{"compound": "a shorted capacitor of polar (Pca21) ZrO2 (001) between W(110) electrodes", "system": "8 cation planes thick, bcc W strained to fit the film, abrupt single-domain model, polarization counted from cubic fluorite, with 1/2 O added and 1/2 H added for each outermost cation at its top interface, polarized toward the top interface", "method": "TASK on r2SCAN+rVV10 geometries", "remark": "not checked against measurements", "shift in the top-electrode electron injection barrier, referenced to the stoichiometric interface [eV]": -0.65}
{"compound": "low-density SiO2 glass", "system": "reaction Si-O + HCl → Si-Cl + H-O of one molecule with one Si-O bond, at one 1.62 Å bond picked for a low transition state, with the attacked Si bonded to 4 O, and the leaving O to 2 Si at an angle of 129° to the bond", "method": "r2SCAN on r2SCAN+rVV10 geometries", "remark": "barely checked against measurements; the glass is a bond-switching model; probably about 0.2 eV too low, to judge by coupled cluster on molecules; the attacked bond doesn't fully break", "energy of the transition state with respect to the separated reactants (free molecule and glass) [eV]": 0.83, "reaction barrier measured from the molecule's most stable state beside the bond [eV]": 0.98}